Formula, Space group, System, Method, Result, experimental value
rhombohedral TiVC2, R-3m, -2% biaxial strain in the (11-20) plane, DFT-r2SCAN, "density of states within about 0.2 eV of the Fermi level 0.386 states/eV per atom; mean Fermi velocity 4.381 10⁵ m/s; energy relative to the unstrained cell 16.23 meV/atom; mean in-plane stress, positive in tension -13.98 GPa", -
monoclinic germanium carbide, Pm, -0.5% uniaxial strain along [100], DFT-PBE, density of states within about 0.2 eV of the Fermi level 0.232 states/eV per atom, -
orthorhombic Sr3ZrHfTiO9, Amm2, -, rev-vdW-DF2, volume 13.5 Å³ per atom, -
cubic trilithium antimonide, -, -, DFT-r2SCAN, calculated band gap 1.09 eV, band gap 1.25 eV (β)